| Crystal | Space group | System | Theory | Remark | Result |
|---|---|---|---|---|---|
| SrPdCl6 | R-3 | - | HSE06 | - | computed band gap 2.49 eV |
| BeZn3S4 | P-4m2 | - | PBEsol | - | directionally averaged hole effective mass (harmonic mean) 0.412 m_e; G_VRH 39.78 GPa; VRH-averaged elastic modulus E 102.9 GPa; C11 143.5 GPa; C12 37.39 GPa |
| Ba3SrTaNbO9 | P3m1 | - | LDA | doubtful: the cell and its end members may not have kept one structure | alloy formation enthalpy from the P-3m1 parent compounds Ba3SrTa2O9 and Ba3SrNb2O9 -0.141 meV per atom |
| Cu2ZnSnSeTe3 | Cm | - | HISS | doubtful | computed band gap 0.96 eV |
| Ag2ScBO4 | I-4 | shear strain of +3.6% between the [100] and [001] directions | CAM-B3LYP | - | computed minimum direct band gap 6.119 eV |
| wurtzite CdS | P63mc | +3% biaxial strain in the (0001) plane | PET-MAD-S 1.6+D3(BJ) (machine-learned potential) | - | ΔE vs. the undeformed cell 12.10 meV per atom; average of the two in-plane principal stresses (tension taken as positive) 2.566 GPa |
| ordered In0.2Ga0.2Al0.6P | R3m | - | HISS | - | computed band gap 2.09 eV |
| rhombohedral germanium telluride | - | shear strain of +0.75% between the [0001] and [1-100] directions | r2SCAN | - | ΔE vs. the undeformed cell 0.130 meV per atom; tangential stress 0.187 GPa |